wurtzite GaN, zirconium replacing gallium, chemical potentials referenced to the elemental phases by HSE06 hybrid DFT (remark: a hybrid suits this metal reservoir poorly; not checked against measurements) -> formation energy with the Fermi level at midgap -1.86 eV, defect charge state q (EF at midgap) 1 e, E_form at the VBM (q = +1) -3.46 eV
cubic BAs (space group F-43m, cubic), cobalt interstitial, chemical potentials referenced to the elemental phases by HSE06 hybrid DFT (remark: a lower state may be missing; a hybrid suits this metal reservoir poorly; not checked against measurements) -> formation energy with the Fermi level at midgap 2.70 eV, defect charge state q (EF at midgap) 1 e, E_form at the VBM (q = +1) 1.79 eV, E_form at the VBM (q = 0) 2.99 eV
cubic ZnTe, fluorine interstitial, chemical potentials referenced to the elemental phases by rev-vdW-DF2 with HSE06 band edges (remark: a lower state may be missing; not checked against measurements) -> formation energy with the Fermi level at midgap -2.45 eV, defect charge state q (EF at midgap) -1 e
CuAu-ordered GaAlAs2 (space group P-4m2, tetragonal), ruthenium replacing gallium, ordered alloy, elemental reference states for all atomic chemical potentials by HSE06 hybrid DFT (remark: a hybrid suits this metal reservoir poorly; not checked against measurements) -> formation energy with the Fermi level at midgap 2.30 eV, defect charge state q (EF at midgap) 0.00 e, E_form at the VBM (q = +1) 1.53 eV, E_form at the VBM (q = 0) 2.30 eV, E_form at the VBM (q = -1) 3.54 eV, E_form at the VBM (q = -2) 5.23 eV
periclase (MgO), palladium interstitial, chemical potentials referenced to the elemental phases by r2SCAN with HSE06 band edges (remark: a lower state may be missing; not checked against measurements) -> formation energy with the Fermi level at midgap 9.70 eV, defect charge state q (EF at midgap) 0.00 e
cubic GaSb, manganese replacing gallium, chemical potentials referenced to the elemental phases by r2SCAN+rVV10 with HSE06 band edges (remark: an unsure finite-size correction; not checked against measurements) -> formation energy with the Fermi level at midgap 0.51 eV, defect charge state q (EF at midgap) -1 e
β-Si3N4, indium replacing silicon, chemical potentials referenced to the elemental phases by rev-vdW-DF2 with HSE06 band edges (remark: not converged with the cell's size; not checked against measurements) -> formation energy with the Fermi level at midgap 4.18 eV, defect charge state q (EF at midgap) -1 e
YAl3N4 (space group Cm, monoclinic), boron replacing nitrogen, ordered alloy, Wyckoff position 2a, neighbors: 2 Al + 2 Y, mean distance 1.99 Å, elemental reservoirs by rev-vdW-DF2 with HSE06 band edges (remark: not checked against measurements) -> formation energy with the Fermi level at midgap 3.45 eV, defect charge state q (EF at midgap) 2 e